* CuAl5Te8 in P-42m: HSE06+D3 magnetization M 0.00 μB per atom
* Hf15Ti16CoAl16 in No. 164: r2SCAN (remark: with spin-orbit coupling) decomposition energy (negative if stable) 51 meV per atom
* CaNi6Ge4 in No. 187: r2SCAN formation enthalpy -0.40 eV/atom
* ScNiP in No. 62: PBEsol shear modulus 102 GPa, Young modulus 253 GPa